First-principles data

LDA gives Ba2GaAl in R3m (remark: doubtful) a density of states within about 0.2 eV of the Fermi level of 0.731 states/eV per atom and a mean Fermi velocity of 2.376 10⁵ m/s.
PBEsol gives HfZrN in Cmmm a density of states within about 0.2 eV of the Fermi level of 0.459 states/eV per atom, a Drude plasma energy (mean over directions) of 4.040 eV and a resistivity times mean free path, ρλ (mean over directions) of 14.55 10⁻¹⁶ Ω m².
HSEsol+SOC predicts that W3Mo5 in P4mm (on the lattice of Ta3Mo5) (remark: doubtful) has a density of states within about 0.2 eV of the Fermi level of 0.385 states/eV per atom.
PBEsol predicts that Zr2CuHg in P4/mmm has a density of states within about 0.2 eV of the Fermi level of 0.959 states/eV per atom, a mean Fermi velocity of 4.243 10⁵ m/s, a shear modulus (Hill average) of 34.82 GPa, a Young's modulus (Hill average) of 95.19 GPa, an elastic constant C11 of 135.9 GPa and an elastic constant C12 of 100.7 GPa.
r²SCAN-L predicts that rutile-type ruthenium dioxide has a density of states within about 0.2 eV of the Fermi level of 0.552 states/eV per atom.
HSE06+D3(BJ) gives Pt2S3Te in P3m1 (-1.5% biaxial strain in the (0001) plane) (remark: doubtful: it relaxed to a cell whose proportions differ from the given one's by over 8%) a density of states within about 0.2 eV of the Fermi level of 0.058 states/eV per atom, an energy relative to the unstrained cell of 5.592 meV/atom and a mean in-plane stress, positive in tension of -3.221 GPa.
PBEsol gives YNbSi in P4/nmm a density of states within about 0.2 eV of the Fermi level of 1.029 states/eV per atom, an elastic constant C11 of 123.2 GPa, an elastic constant C12 of 139.3 GPa, an elastic constant C13 of 68.73 GPa, an elastic constant C33 of 191.4 GPa and an elastic constant C44 of 65.46 GPa.
HSE06 predicts that Ti2Se in P4/nmm has a density of states within about 0.2 eV of the Fermi level of 0.484 states/eV per atom.
optB88-vdW predicts that GaAlNAs in P-4m2 (lattice parameters set to GaAlNP values) has a density of states within about 0.2 eV of the Fermi level of 0.122 states/eV per atom.
r2SCAN predicts that K2ScRuO6 in Fm-3m (lattice parameters set to K2LaRuO6 values) has a density of states within about 0.2 eV of the Fermi level of 0.519 states/eV per atom.
HSE06 predicts that TaO2 (tantalum dioxide) in P42/mnm (lattice parameters set to VO2 values) has a density of states within about 0.2 eV of the Fermi level of 0.333 states/eV per atom.
LDA (VWN) predicts that IrPdCuAl in F-43m has a density of states within about 0.2 eV of the Fermi level of 0.377 states/eV per atom and a mean Fermi velocity of 5.443 10⁵ m/s.